Simulation summary

Compound	Symmetry	Case	Theory	Remark	Result	experimental value
MgCdZnSe3	P3m1	lattice parameters set to MgCdZnS3 values	PBE+D3(BJ)	-	harmonic average of the effective mass of holes over crystal directions 0.324 mₑ	-
In2Ga4AlN7	Imm2	-	GGA-PBE	-	harmonic average of the effective mass of holes over crystal directions 0.385 mₑ	-
Ge2COS	Cc	under biaxial strain of +1.5% in the (001) plane, other dimensions fixed	GGA-PBE	-	harmonic average of the effective mass of holes over crystal directions 1.595 mₑ; E(ε) − E(0) 2.687 meV per atom; average in-plane normal stress (+ tensile, − compressive) 1.723 GPa	-
SnSi3O8	C2	at 3 GPa	GGA-PBEsol	-	harmonic average of the effective mass of holes over crystal directions 2.646 mₑ	-
TaVO5	P2/m	at 5 GPa	BLYP	-	harmonic average of the effective mass of holes over crystal directions 1.859 mₑ	-
Lu3AlO6	Pm	-	GGA-PBEsol	doubtful	harmonic average of the effective mass of holes over crystal directions 1.415 mₑ	-
BiFe2AlO6	R3	-	GGA-PBE	-	harmonic average of the effective mass of holes over crystal directions 1.495 mₑ; highest spin magnetic moment among all atomic sites 3.530 Bohr magnetons	-
4H-SiC	P63mc	biaxial ε_∥ = +1.5%, (0001) plane	revPBE	-	harmonic average of the effective mass of holes over crystal directions 0.591 mₑ; E(ε) − E(0) 7.590 meV per atom; average in-plane normal stress (+ tensile, − compressive) 7.976 GPa	unstrained SiC (4H, P63mc): hole mass = 1 m_e (density-of-states)
W4S5Se3	P3m1	biaxial ε_∥ = -1%, (0001) plane	r²SCAN	-	harmonic average of the effective mass of holes over crystal directions 0.883 mₑ	-
GaAlP2	P3m1	+1.6% uniaxial strain along [0001], other dimensions held	GGA-PBE	-	harmonic average of the effective mass of holes over crystal directions 0.301 mₑ	-
LiBiO3	R-3	lattice parameters set to LiNbO3 values	revPBE	-	harmonic average of the effective mass of holes over crystal directions 2.348 mₑ	-
Ga4AlP5	Imm2	under biaxial strain of -1.5% in the (010) plane, other dimensions fixed	GGA-PBE	-	harmonic average of the effective mass of holes over crystal directions 0.242 mₑ; E(ε) − E(0) 6.128 meV per atom; average in-plane normal stress (+ tensile, − compressive) -3.087 GPa	-
RbMg4ScAs4	P2/m	biaxial ε_∥ = +2%, (001) plane	GGA-PBEsol	-	harmonic average of the effective mass of holes over crystal directions 0.219 mₑ; E(ε) − E(0) 5.454 meV per atom; average in-plane normal stress (+ tensile, − compressive) 1.846 GPa	-
Zr2S3Se	P3m1	-	LDA	-	harmonic average of the effective mass of holes over crystal directions 0.284 mₑ	-
TaNbO5	Cmmm	-	GGA-PBEsol	doubtful	harmonic average of the effective mass of holes over crystal directions 1.447 mₑ	-
Cs2SnGeCl6	P4/m	-	GGA-PBEsol	-	harmonic average of the effective mass of holes over crystal directions 0.064 mₑ	-
Cs2LiVS4	Fddd	-1.2% [010] uniaxial strain	LDA	-	harmonic average of the effective mass of holes over crystal directions 1.798 mₑ; E(ε) − E(0) 0.218 meV per atom; stress along the uniaxial loading direction (positive for tension) -0.212 GPa	-
SnPt2S6	P-31m	-	PBE+D3(BJ)	-	harmonic average of the effective mass of holes over crystal directions 0.742 mₑ; arithmetic mean of the Voigt and Reuss shear moduli 23.39 GPa; VRH Young's modulus 59.00 GPa; second-order elastic constant C11 162.9 GPa; second-order elastic constant C12 44.79 GPa	-
Sc2In2GaN5	R3m	+3% [0001] uniaxial strain, lateral dimensions fixed	GGA-PBEsol	-	harmonic average of the effective mass of holes over crystal directions 0.451 mₑ; E(ε) − E(0) 12.22 meV per atom; stress along the uniaxial loading direction (positive for tension) 11.32 GPa	-
Al3PAs2	Imm2	-	BLYP	-	harmonic average of the effective mass of holes over crystal directions 0.261 mₑ	-
Al4Se3S	P3m1	-	rev-vdW-DF2	-	harmonic average of the effective mass of holes over crystal directions 0.445 mₑ	-
PF5	P63/mmc	-	r2SCAN+D3(BJ)	doubtful	harmonic average of the effective mass of holes over crystal directions 7.991 mₑ	-
Pb3LaTa3O12	R3m	+2% [0001] uniaxial strain	GGA-PBEsol	-	harmonic average of the effective mass of holes over crystal directions 0.858 mₑ; E(ε) − E(0) 2.494 meV per atom; stress along the uniaxial loading direction (positive for tension) 3.149 GPa	-
gamma-Bi2Sn2O7	-	-	GGA-PBEsol	-	harmonic average of the effective mass of holes over crystal directions 3.268 mₑ	-